Simulation summary

r2SCAN gives BaPd2O3 (No. 141) (calculated at 300 K) a median mean free path of heat-carrying phonons of 9.1 nm, a median group velocity v_g of the heat carriers of 2.0 km s⁻¹ and a median phonon lifetime (heat-carrying modes) of 3.7 ps.
r2SCAN gives Pb2SnO4 (No. 135) (calculated at 600 K) a phonon thermal conductivity in the a direction inside one 100 nm grain of 1.0 W/mK, an intragrain lattice thermal conductivity along b for a grain size of 100 nm of 1.0 W/mK and a c-axis κ_ph within one 100 nm crystallite of 2.0 W/mK.
r2SCAN predicts that AgMnSe2 (No. 160) has an Ag phonon band center of 63 cm-1, a Mn phonon band center of 167 cm-1 and a Se phonon band center of 128 cm-1.
r2SCAN+rVV10 gives CuMn2InSe4 (I-42m) (at 300 K) a median mean free path of heat-carrying phonons of 100 nm, a median group velocity v_g of the heat carriers of 1.9 km s⁻¹ and a median phonon lifetime (heat-carrying modes) of 49 ps.